With r2SCAN, we obtain for Ir-193 Mossbauer data on Mg16IrAl12 [Cm] a quadrupole splitting (Ir) of -2.32 mm/s, a field gradient Vzz (Ir) of -14.5 ×10²¹ V/m² and a field gradient's asymmetry (Ir) of 0.48.
With HSE06+SOC, we obtain for SrYCuTe3 [Cmcm] a undoped Seebeck coefficient with scattering by density of states (900 K) of -22 μV/K.
With r2SCAN with HSE06 band edges, we obtain for an Al-on-Ti substitution (Al_{Ti}) in Pb3ZrTi2O9 [Pmm2] (optimal growth conditions for forming the defect) (remark: further charges may be stable) a formation energy with Fermi level in mid gap of 0.17 eV.
Calculations on Y on Nb's site in fergusonite YNbO4 [C2/c] (in the growth that favours it most) with r2SCAN with HSE06 band edges (remark: further charges may be stable) yield a formation energy with Fermi level in mid gap of 0.65 eV.
With HSE06, we obtain for the Ga vacancy (V_{Ga}) in MgGa2SnAs4 [I-42m] (remark: further charges may be stable) a transition level above valence band (+1/-1) of 0.93 eV, a transition level below conduction band (+1/-1) of 0.24 eV, a transition level above valence band (-1/-3) of 0.96 eV and a transition level below conduction band (-1/-3) of 0.20 eV.
Calculations on AgFeF4 [Pmna] with r2SCAN+SOC yield an orbital moments (spins along b, Fe) of 0.012 μB and an orbital moments (spins along c, Fe) of 0.012 μB.
With r2SCAN, we obtain for La4RuSb [P21/m] a field gradient Vzz (Ru) of 9.85 ×10²¹ V/m², a field gradient's asymmetry (Ru) of 0.07, a quadrupole coupling size (Ru) of 110 MHz, a highest NQR line (Ru) of 32.8 MHz, a field gradient Vzz (Sb) of -4.97 ×10²¹ V/m² and a field gradient's asymmetry (Sb) of 0.29.
With r2SCAN+SOC, we obtain for FeRh2Zn [P4/mmm] a magnetic anisotropy constant of 0.67 MJ/m³ and a magnetic anisotropy energy of 0.22 meV per magnetic atom.
Calculations on CaFe2O4 [Cmcm] with r2SCAN+SOC yield a magnetic anisotropy constant of 0.0044 MJ/m³ and a magnetic anisotropy energy of 0.0010 meV per magnetic atom.
Calculations on a P-on-W substitution (P_{W}) in 2H-tungsten disulphide (optimal growth conditions for forming the defect) with r2SCAN+rVV10 with HSE06 band edges (remark: further charges may be stable) yield a formation energy with Fermi level at valence band top (charge 0) of 3.27 eV, a formation energy with Fermi level at valence band top (charge -1) of 3.62 eV, a formation energy with Fermi level at valence band top (charge -2) of 5.20 eV and a formation energy with Fermi level at valence band top (charge -3) of 7.29 eV.
Calculations on NiPd2AuAl4 [R-3m] with r2SCAN yield a field gradient Vzz (Au) of 2.49 ×10²¹ V/m², a field gradient's asymmetry (Au) of 0.00, a quadrupole coupling size (Au) of 33.0 MHz and a highest NQR line (Au) of 16.5 MHz.
With r2SCAN with HSE06 band edges, we obtain for Hf vacancy in Hf3SnO8 [P2] (site 1a at 0 0 0) a unpaired electrons (charge +4) of 2.
With r2SCAN+U shifted to the HSE06 gap, we obtain for ScHfV2O6 [P1] a direct absorption at 589 nm of 32 per μm.
Calculations on Hf2Fe3Sn [P6_3/mmc] with r2SCAN+SOC yield an orbital moments (spins along c, Hf) of -0.040 μB and an orbital moments (spins along a, Hf) of -0.039 μB.
Calculations on NaFe2Br8 [P-1] with r2SCAN+U+rVV10 yield a hole mass (at 10° from [110]) of 1.9 m_e, a hole mass (at 12° from the normal to the ab plane) of 6.3 m_e and a hole mass (at 7° from [1−10]) of 42 m_e.
With r2SCAN with HSE06 band edges, we obtain for Co in an interstitial position (Co_{i}) in B1 magnesia (optimal growth conditions for forming the defect) (remark: further charges may be stable) a formation energy with Fermi level at valence band top (charge +3) of 1.04 eV.
Calculations on a Cr-on-W substitution (Cr_{W}) in silver pyrotungstate [P-1] (Wyckoff 2i, x = 0.23, y = 0.25, z = 0.72, at equilibrium with the decomposition phases) with r2SCAN with HSE06 band edges yield a formation energy with Fermi level in mid gap of 0.97 eV.
Calculations on LaCeZn2As2O2 [P4mm] with r2SCAN yield an energy above hull of 0.0 meV/atom, a states at Fermi level of 0.04 per eV per atom and an unenhanced Sommerfeld coefficient of 0.72 mJ/(mol K²).
Calculations on paracostibite cobalt sulfoantimonide with r2SCAN yield an electron polaron mass of 2.2 m_e.
Calculations on CoNiPd6 [P4/mmm] with r2SCAN yield a mean Bader charge (Co) of 0.60 e, a mean Bader charge (Ni) of 0.36 e and a mean Bader charge (Pd) of -0.16 e.
With r2SCAN+U+rVV10, we obtain for LiMnH4P4O14 [P-1] a Neel temperature of 0.87 K.
Calculations on In2Sn [I4/mmm] with r2SCAN yield an energy above hull of 91 meV/atom.
Calculations on Au-197 Mossbauer data on CsRb2Au3P2 [R-3m] with r2SCAN+rVV10 yield a quadrupole splitting (Au) of -6.03 mm/s, a field gradient Vzz (Au) of -56.8 ×10²¹ V/m² and a field gradient's asymmetry (Au) of 0.06.
Calculations on Ag2ScAlSe4 [Pmn21] with r2SCAN+rVV10 yield a rms displacement along one axis at 0 K (Ag) of 0.059 Å, a rms displacement along one axis at 0 K (Sc) of 0.053 Å, a rms displacement along one axis at 0 K (Al) of 0.056 Å and a rms displacement along one axis at 0 K (Se) of 0.049 Å.